Within HSE06 hybrid DFT, Ga6PAs5 (C222) (on the lattice of Al6PAs5) is found to have a computed direct gap E_g,dir of 1.525 eV. Within r2SCAN meta-GGA, AgNa2LaI6 (R3) (on the lattice of KNa2LaI6) is found to have a wavenumber of the lowest-lying optical phonon at the Brillouin zone centre (negative if imaginary) of 22.98 cm⁻¹, an ε_∞ (isotropic average) of 3.449, a direction-averaged n(0) of 1.857 and a birefringence (n_e − n_o) of -0.127.